Simulation summary

Within r2SCAN with HSE06 band edges, an aluminum antisite on the gallium site in GaAl3P4 (gallium aluminum phosphide) (space group P-43m) (growth conditions giving the lowest defect formation energy) is found to have a defect formation energy ΔHD,q (q = 0, EF = EV) of -0.03 eV.

Within HSE, the complex formed by a substitutional tin impurity at the zinc site and a substitutional tin impurity at the zinc site in wurtzite ZnO is found to have a binding energy of the complex (EF at the CBM, positive if bound) of 0.14 eV and a binding energy of the complex (neutral defects, positive if bound) of 0.14 eV.

Within r²SCAN, the (010) surface plane of TiRuO4 (titanium ruthenium oxide) (space group Cmmm) (O-terminated, with TiRuO2 beneath) is found to have an isotropic part of the surface stress tensor (positive for tension) of 2.2 N/m.

Within r²SCAN, Pd2Sb (palladium antimonide) (space group Cmc2_1) is found to have an electronic density of states N(EF) with SO coupling of 0.24 per eV per atom.

Within r2SCAN+rVV10 with HSE06 band edges, the barium vacancy in BaCaTe4 (barium calcium telluride) (space group P4/nbm) (growth conditions giving the lowest defect formation energy) (remark: further charges may be stable) is found to have a defect formation energy ΔHD,q (q = -2, EF = EV) of 0.71 eV.

Within r²SCAN, the (10-17) surface plane of Ba2La2ZnW2O12 (space group R-3) (O-terminated, with O, O and O beneath, from the bulk band edges) is found to have an ionization energy of 6.60 eV.

The (10-2) surface plane of Y4C7 (yttrium carbide) (space group P2_1/c) (C-terminated, with YC, C and Y beneath) was studied in r²SCAN, where its isotropic part of the surface stress tensor (positive for tension) equals 1.3 N/m.

Within DD-RSH-CAM, S vacancy in CsDyS4 (space group P4/nbm) (remark: 4f levels left out) is found to have an E(0/2-) - E_VBM of 2.02 eV and an E_CBM - E(0/2-) of 0.52 eV.